DFT results

monoclinic O₅Sc₆ (C2/m, no. 12) / derived from r²SCAN and from the RPA on formation and cohesion (on r²SCAN's orbitals) / disagreement between the RPA's formation energy and the functional's 0.06 eV per atom